Q: What does PET-OMat-S (machine-learned potential) give for Ta3RuCd2 (space group P4/mmm) (remark: without LO-TO splitting)?
A: The highest optical phonon frequency at Γ is 168 cm^-1.

Task: estimate the N12 result for wurtzite GaAs.
Answer: energy relative to zinc blende 10.94 meV per atom

Q: What does r2SCAN give for Rb3CdH5 (space group I4/mcm) ((001) biaxial strain, ε = +2.4%)?
A: The atomic volume is 22.0 A^3/atom.

Q: What does PBEsol give for ordered Si0.625Ge0.375 (space group Cm)?
A: The highest Γ-point phonon frequency of the simulation cell is 474.8 cm^-1 and the mixing energy relative to Si and Ge in the P63/mmc structure is 12.50 meV per atom.

Task: estimate the r²SCAN+SOC result for VRh (space group P2/m) ((001) biaxial strain, ε = +1%).
Answer: density of electronic states g(E) within roughly 0.2 eV on either side of the Fermi level 0.715 states/eV per atom, E_strain 3.605 meV per atom and average in-plane stress (tensile positive) 4.148 GPa

Task: estimate the PBEsol result for FrRbK2OI2 (space group I4mm).
Answer: ΔE_f -1.42 eV per atom

Task: estimate the PBEsol result for HfV4 (space group C2/m).
Answer: Debye temperature from elastic constants 216.4 K

Task: estimate the GW (G0W0 from r²SCAN) result for CdIn4P4Se (space group R3m) (sheared by +3.6% between the [1-100] and [11-20] axes).
Answer: theoretical minimum direct band gap 1.104 eV

Task: estimate the PBEsol result for Na2InBiIBr5 (space group P1).
Answer: ρ 4.313 g/cm³, average nearest-neighbor distance 2.927 Å, unit-cell parameter a 7.482 Å, b-axis lattice constant 7.628 Å, lattice constant c 8.125 Å and mean bond length between the Na site and its 6 nearest neighbours 3.036 Å

Q: What does PBEsol give for BaCaLa2Ir (space group P4/mmm)?
A: The product of resistivity and electron mean free path in the ab plane is 26.05 10⁻¹⁶ Ω m², the ρλ product along [001] is 19.52 10⁻¹⁶ Ω m², the Voigt-Reuss-Hill Poisson ratio ν_VRH is 0.296, the longitudinal sound velocity v_l (polycrystalline) is 3.316 km s⁻¹, the transverse sound velocity v_t of the polycrystalline aggregate is 1.786 km s⁻¹ and the Debye temperature from elastic constants is 178.3 K.

Task: estimate the PBEsol+DMFT result for TiSiC2 (space group R3m) (uniaxial strain ∥ [0001]: -0.5%).
Answer: maximum PM-phase persistent d-shell moment 0.026 Bohr magnetons and largest instantaneous d-electron local moment 1.463 Bohr magnetons

Task: estimate the PBEsol result for YScAg2Ge2 (space group P3m1).
Answer: density of electronic states g(E) within roughly 0.2 eV on either side of the Fermi level 0.198 states/eV per atom, isotropic shear modulus μ (Hill approximation) 51.78 GPa, Young's modulus E in the Hill approximation 131.8 GPa, elastic stiffness c11 180.7 GPa, elastic stiffness c12 90.98 GPa and elastic stiffness c13 51.89 GPa

Task: estimate the HSE06 result for In2TeSe (space group P4mm).
Answer: bulk modulus B_0 38 GPa

Q: What does MACE-MPA-0 (machine-learned potential) give for CaY2SnO6 (space group R3) ((10-10) biaxial strain, ε = +3%)?
A: The E_strain is 14.91 meV per atom and the average in-plane stress (tensile positive) is 5.448 GPa.

Q: What does SevenNet-0+D3(BJ) (machine-learned potential) give for RbBaCO3F (space group P-6m2) (remark: doubtful: the cell is unstable against strain in DFT)?
A: The bulk modulus B_0 is 37 GPa.

Q: What does PBEsol give for K5AgO2Te (space group P4/mmm)?
A: The elastic stiffness c33 is 52.71 GPa, the elastic stiffness c44 is 7.68 GPa, the highest Γ-point phonon frequency of the simulation cell is 535.1 cm^-1, the Voigt-Reuss-Hill Poisson ratio ν_VRH is 0.298, the longitudinal sound velocity v_l (polycrystalline) is 3.653 km s⁻¹ and the transverse sound velocity v_t of the polycrystalline aggregate is 1.960 km s⁻¹.